optB88-vdW//rev-vdW-DF2 predicts that the reaction Si3H8* → SiH3SiH2SiH2* + H* on Co/Si-terminated CoSi(100) precovered with 1.9 (EtCp) per nm² (1.56 nm² cell) (remark: the same calculation in rev-vdW-DF2 missed its lab check on clean surfaces' barriers; the barrier may be too low, as DFT didn't follow the whole path) has an activation energy of the reverse reaction from the separately adsorbed products of 0.98 eV and an E_a,app (from the gas-phase reactant) of -2.16 eV.

RPBE//rev-vdW-DF2 gives the surface reaction Si₂H₆* → SiH₃SiH₂* + H* on CsCl-type RuSi (110), Ru/Si-terminated, carrying 7.2 Cl per nm² beforehand (simulation cell of 0.97 nm² in the surface plane) (remark: the surface itself rearranges; an adsorbate has partly split; the layer rearranges into a higher form than its reference, and a lower one may exist) an activation energy of the reverse reaction from the separately adsorbed products of 0.37 eV.